Computed values

Rh2P/AlGaN2(0001) metal-semiconductor junction; DFT-r2SCAN; interface energy: 2.00 J/m²
HfSi2 on Si(001), with segregated B; DFT-r2SCAN; interface energy: 1.15 J/m²
Zn/ZnS(110) metal-semiconductor junction; DFT-r2SCAN; interface energy: 0.81 J/m²
Zr2Ga/GaN(10-10) metal-semiconductor junction; DFT-r2SCAN; interface energy: -0.31 J/m²
Ru2B3/GaAs(110) metal-semiconductor junction; DFT-r2SCAN; interface energy: 1.14 J/m²
LaTe on 6H-SiC(000-1); DFT-r2SCAN; interface energy: 1.90 J/m²
Zr3In on SiGe(001); DFT-r2SCAN; interface energy: -0.19 J/m²
Ti4P3 on ZnSe(110); DFT-r2SCAN; interface energy: 0.62 J/m²
W5Si3 on N-terminated diamond(110); DFT-r2SCAN; interface energy: 6.18 J/m²
PtPb4 on AlGaN2(10-10); DFT-r2SCAN; interface energy: 1.55 J/m²
VPt2/Ge(001) metal-semiconductor junction; DFT-r2SCAN; interface energy: 0.41 J/m²
Ta2Ni/c-BN(001) metal-semiconductor junction; DFT-r2SCAN; interface energy: 3.69 J/m²
Ni5Ga3 on β-Ga2O3(010); DFT-r2SCAN; interface energy: 1.89 J/m²
HfMo2/c-BN(110) metal-semiconductor junction; DFT-r2SCAN; interface energy: 3.36 J/m²
PdSn/Ge(001) metal-semiconductor junction; DFT-r2SCAN; interface energy: 0.76 J/m²
Ta2Co on α-Ga2O3(0001); DFT-r2SCAN; interface energy: -1.51 J/m²
WC/Si(111) metal-semiconductor junction; DFT-r2SCAN; interface energy: 2.45 J/m²
Ta/diamond(110) metal-semiconductor junction; DFT-r2SCAN; interface energy: 2.85 J/m²
Ti5Si3/Si(001) metal-semiconductor junction, with S segregation; DFT-r2SCAN; interface energy: 0.49 J/m²
Lu5Si3/InAs(110) metal-semiconductor junction; DFT-r2SCAN; interface energy: -0.57 J/m²
MgCu2 on Ge(001); DFT-r2SCAN; interface energy: 0.56 J/m²
TiTe/Si(111) metal-semiconductor junction; DFT-r2SCAN; interface energy: 0.46 J/m²
PdIn/Si(111) metal-semiconductor junction; DFT-r2SCAN; interface energy: 0.39 J/m²
VNi2/3C-SiC(110) metal-semiconductor junction; DFT-r2SCAN; interface energy: 1.85 J/m²
YB2/InP(110) metal-semiconductor junction; DFT-r2SCAN; interface energy: 0.18 J/m²
Ni2Ge/3C-SiC(110) metal-semiconductor junction; DFT-r2SCAN; interface energy: 2.23 J/m²
Hf3Ge2 on CdZnTe2(001); DFT-r2SCAN; interface energy: 0.14 J/m²
Bi/GaAs(001) metal-semiconductor junction; DFT-r2SCAN; interface energy: 0.69 J/m²
In/AlSb(001) metal-semiconductor junction; DFT-r2SCAN; interface energy: 0.33 J/m²
Os on AlSb(001); DFT-r2SCAN; interface energy: 1.45 J/m²
NbZn3/6H-SiC(0001) metal-semiconductor junction; DFT-r2SCAN; interface energy: 1.75 J/m²
ZrGa/AlGaN2(0001) metal-semiconductor junction; DFT-r2SCAN; interface energy: 0.91 J/m²